First-principles data

r2SCAN on HSE06 geometries gives an Ag-on-Ga substitution in wurtzite GaN (charge +1, spin 3/2, about C3v symmetry, nucleus: Ga with 4 N at 1.94 to 1.95 Å, 5.52 Å from the atom with the most spin, mean of 3 alike) a ⁶⁹Ga nuclear quadrupole coupling eQV_zz/h of 1.95 MHz and a ∫(ρ↑ − ρ↓) dV over the atom's Voronoi cell of -0.001 electrons.